Computed values

According to r²SCAN+rVV10 with HSE06 band edges, the I-42d AgGaS2(101)/F-43m GaAs(110) heterointerface has a barrier height for holes going from the film to the substrate of -0.922 eV and a barrier height for electrons going from the substrate to the film of 0.0430 eV. At the r²SCAN+rVV10 with HSE06 band edges level, Immm CsO(011) on Pnma GeSe(100) shows a barrier height for holes going from the film to the substrate of 0.412 eV and a barrier height for electrons going from the substrate to the film of 2.31 eV. At the r²SCAN+rVV10 with HSE06 band edges level, the Fm-3m CaS(100)/I4/mmm SrO2(001) heterointerface shows a barrier height for holes going from the film to the substrate of 0.917 eV and a barrier height for electrons going from the substrate to the film of -0.392 eV. According to r²SCAN+rVV10 with HSE06 band edges, the Fd-3m MgAl2O4(100)/Fd-3m ZnAl2O4(100) heterointerface, fit 2 has a barrier height for holes going from the film to the substrate of -0.502 eV and a barrier height for electrons going from the substrate to the film of 0.729 eV. According to r²SCAN+rVV10 with HSE06 band edges, the Pbca PdS2(001)/P63/mmc MoSe2(0001) heterointerface, fit 2 has a barrier height for holes going from the film to the substrate of -0.0156 eV and a barrier height for electrons going from the substrate to the film of -0.511 eV. At the r²SCAN+rVV10 with HSE06 band edges level, the Pbca HfO2(001)/Fm-3m SrO(100) heterointerface, fit 2 shows a barrier height for holes going from the film to the substrate of -1.24 eV and a barrier height for electrons going from the substrate to the film of -0.00718 eV. At the r²SCAN+rVV10 with HSE06 band edges level, the I4/mmm Ba4Sb2O(001)/P63mc ZnO(10-10) heterointerface shows a barrier height for holes going from the film to the substrate of 2.26 eV and a barrier height for electrons going from the substrate to the film of 0.690 eV. According to r²SCAN+rVV10 with HSE06 band edges, Pnnm RuAs2(010) on Fm-3m CaF2(110) has a barrier height for holes going from the film to the substrate of 3.04 eV and a barrier height for electrons going from the substrate to the film of -5.46 eV. According to r²SCAN+rVV10 with HSE06 band edges, Pnma Ca3AsN(110) on P-3m1 ZrSe2(0001) has a barrier height for holes going from the film to the substrate of 0.583 eV and a barrier height for electrons going from the substrate to the film of 1.37 eV. According to r²SCAN+rVV10 with HSE06 band edges, the Fm-3m SrF2(111)/F-43m GaAs(111)A heterointerface, fit 3 has a barrier height for holes going from the film to the substrate of -6.20 eV and a barrier height for electrons going from the substrate to the film of 1.57 eV. At the r²SCAN+rVV10 with HSE06 band edges level, the R3m ZrCl2(0001)/R-3m YOF(0001) heterointerface shows a barrier height for holes going from the film to the substrate of 3.35 eV and a barrier height for electrons going from the substrate to the film of -1.94 eV. At the r²SCAN+rVV10 with HSE06 band edges level, the Ia-3 Gd2O3(110)/Fm-3m Cs2SnCl6(110) heterointerface (remark: 4f levels left out) shows a barrier height for holes going from the film to the substrate of 1.76 eV and a barrier height for electrons going from the substrate to the film of 3.24 eV. At the r²SCAN+rVV10 with HSE06 band edges level, the Fm-3m KBr(100)/Fd-3m Ge(100) heterointerface shows a barrier height for holes going from the film to the substrate of -3.20 eV and a barrier height for electrons going from the substrate to the film of 1.65 eV. According to r²SCAN+rVV10 with HSE06 band edges, the I4/mmm Li2CN2(101)/P63/mmc MoTe2(0001) heterointerface has a barrier height for holes going from the film to the substrate of -0.212 eV and a barrier height for electrons going from the substrate to the film of 3.50 eV. At the r²SCAN+rVV10 with HSE06 band edges level, the F-43m GaSb(110)/Fm-3m NaBr(100) heterointerface shows a barrier height for holes going from the film to the substrate of 2.73 eV and a barrier height for electrons going from the substrate to the film of -1.99 eV. According to r²SCAN+rVV10 with HSE06 band edges, Fddd RuGa2(010) on C2/m Lu2Si2O7(010) has a barrier height for holes going from the film to the substrate of 4.23 eV and a barrier height for electrons going from the substrate to the film of -1.91 eV. According to r²SCAN+rVV10 with HSE06 band edges, the Pnma NdRhO3(100)/Pnma GdAlO3(001) heterointerface (remark: 4f levels left out) has a barrier height for holes going from the film to the substrate of 1.30 eV and a barrier height for electrons going from the substrate to the film of -3.28 eV. At the r²SCAN+rVV10 with HSE06 band edges level, I41/a HfGeO4(112) on P63mc CdBr2(0001) [4H polytype], fit 2 shows a barrier height for holes going from the film to the substrate of -1.05 eV and a barrier height for electrons going from the substrate to the film of 1.31 eV. At the r²SCAN+rVV10 with HSE06 band edges level, the P-3m1 La2O3(01-11)/P-1 HfZrO4(001) [baddeleyite (001)] heterointerface shows a barrier height for holes going from the film to the substrate of 0.765 eV and a barrier height for electrons going from the substrate to the film of 0.671 eV. According to r²SCAN+rVV10 with HSE06 band edges, Pbca HfO2(001) on Fm-3m Rb2TeCl6(100), fit 2 has a barrier height for holes going from the film to the substrate of -0.110 eV and a barrier height for electrons going from the substrate to the film of 2.82 eV. At the r²SCAN+rVV10 with HSE06 band edges level, the P63/mmc CuAlO2(10-10)/Fd-3m Si(110) heterointerface shows a barrier height for holes going from the film to the substrate of -1.33 eV and a barrier height for electrons going from the substrate to the film of 1.06 eV. At the r²SCAN+rVV10 with HSE06 band edges level, the Fm-3m MgO(100)/F-43m InAs(110) heterointerface shows a barrier height for holes going from the film to the substrate of -1.42 eV and a barrier height for electrons going from the substrate to the film of 4.98 eV. According to r²SCAN+rVV10 with HSE06 band edges, the Pnna GeAsSe(001)/Pnma SrCO3(101) heterointerface has a barrier height for holes going from the film to the substrate of 0.915 eV and a barrier height for electrons going from the substrate to the film of -3.21 eV. At the r²SCAN+rVV10 with HSE06 band edges level, the P21/m PbTi3O7(001)/R-3m AgScO2(0001) heterointerface shows a barrier height for holes going from the film to the substrate of -0.795 eV and a barrier height for electrons going from the substrate to the film of -1.03 eV.